DFT results

CrMo2N4Ta (space group No. 164) was studied in HSE06, where its lowest optical-branch frequency at the BZ center (negative for an imaginary mode) equals 125.6 1/cm. NSc2 (space group No. 186) was studied in PET-OMat-S (machine-learned potential), where its lowest optical-branch frequency at the BZ center (negative for an imaginary mode) equals 48.34 1/cm.